First-principles data

We ran RPBE with the computational hydrogen electrode on Pd/Ir(111) with an interlayer of Rh and −0.9% strain on the slab and found that its oxygen reduction reaction (ORR) overpotential is 0.537 V.
When Ir3Au/Ru(0001) is calculated with RPBE with the computational hydrogen electrode, the oxygen reduction reaction (ORR) overpotential is 0.945 V.